hydroxylated anatase TiO2(001) surface (4.7 terminal OH/nm²), surface Ti atom (bonded to 5 O, and to O of the adsorbate; 1.6 Å below the adsorbate-free surface's top heavy atom) beside intact adsorbed iPrOH, coverage 0.78 per nm²; PBEsol ΔSCF on r2SCAN+rVV10 geometries (remark: the real surface's full reconstruction is left out; its calibration, in a metal, may not carry over; less sure for a transition metal in a compound); core-level Ti 2p3/2 binding energy (from the vacuum level of the adsorbate-free surface, calibrated to one measured line) 463.06 eV
clean TiN(100) surface, surface Ti atom (bonded to 5 N, and to F of the adsorbate; level with the adsorbate-free surface's top heavy atom; Ti-N 2.08 to 2.18 Å, Ti-adsorbate F 2.07 Å; one of 2 alike) beside intact adsorbed WF6, coverage 0.86 per nm²; r2SCAN ΔSCF on r2SCAN+rVV10 geometries (remark: its lab check passed, but had no case like this; its calibration, in a metal, may not carry over); core-level Ti 2p3/2 binding energy (from the Fermi level, calibrated to one measured line) 454.85 eV
TiN(001)/monoclinic HfO2(010)/TiN(001) capacitor with excess oxygen (7.5 atoms/nm²), Ti atom (bonded to 3 O at 1.83 to 1.98 Å and 2 N at 2.05 to 2.08 Å; 0.8 Å outside the electrode's outer plane) in a stack; LAK ΔSCF on r2SCAN geometries (remark: atoms' shifts narrowly missed their lab check; one small model of the interface); core-level Ti 2p3/2 binding energy (from the Fermi level, calibrated to one measured line) 456.33 eV; core-level Ti 2p binding-energy shift (relative to the mean line inside the electrode) 1.31 eV
bare C54-TiSi2(001), surface Ti atom (bonded to 7 Si, and to Cl of the adsorbate; level with the adsorbate-free surface's top heavy atom) beside adsorbed atomic Cl, coverage 0.64 per nm²; r2SCAN ΔSCF on r2SCAN+rVV10 geometries (remark: its lab check passed, but had no case like this; the thin slab distorts; the surface is metastable, as it has a lower form; includes a rearrangement of the slab; its calibration, in a metal, may not carry over; a bond of the surface opens); core-level Ti 2p3/2 binding energy (from the Fermi level, calibrated to one measured line) 453.96 eV
(101)-oriented α-cristobalite SiO2 with a single-silanol surface concentration of 4.9 × 10¹⁴ cm⁻², Ti atom (bonded to 4 I, and to O of the surface) of intact adsorbed TiI4, coverage 0.61 per nm²; r2SCAN ΔSCF on r2SCAN+rVV10 geometries (remark: its lab check passed, but had no case like this; its calibration, in a metal, may not carry over; less sure for a transition metal in a compound); core-level Ti 2p3/2 binding energy (from the vacuum level of the adsorbate-free surface, calibrated to one measured line) 462.66 eV
bare tetragonal SrTiO3(001), TiO2-ended, surface Ti atom (bonded to 5 O; 0.1 Å below the surface's top heavy atom; one of 8 alike); PBEsol ΔSCF on r2SCAN+rVV10 geometries (remark: its lab check passed, but had no case like this; the real surface's full reconstruction is left out; its calibration, in a metal, may not carry over; less sure for a transition metal in a compound); core-level Ti 2p3/2 binding energy (from the vacuum level, calibrated to one measured line) 461.52 eV
TiN(001)/a-SiO2/TiN(001) stack with 1.7 extra O atoms per nm², mean line of the regular Ti atoms inside the electrode in a stack; r2SCAN ΔSCF (remark: one small model of the interface); core-level Ti 2p3/2 binding energy (from the Fermi level, calibrated to one measured line) 455.09 eV